First-principles data

We ran r2SCAN on an O atom (bonded to 1 In, 2 Ga and 1 Zn; 2.96 Å from the defect) at an O vacancy (charge +2; the missing O was bonded to 1 In, 1 Ga and 1 Zn; nearest metals In at 2.6 Å, Zn at 2.7 Å, Zn at 2.8 Å, Ga at 2.9 Å and In at 3.1 Å) in amorphous phase of InGaZnO4 (270 K/ps quench) (remark: not checked against measurements; a learned potential made the glass; includes a lasting rearrangement of the glass; without the cell's charged background, about 0.2 eV higher per unit of positive charge; with the core hole its sign may differ) and found that its O 1s XPS binding energy shift (initial-state approximation) referenced to the mean of all O sites in the defect-free film is 0.37 eV and its initial-state O 1s core-level binding energy shift relative to the same atom in the defect-free structure is 0.08 eV.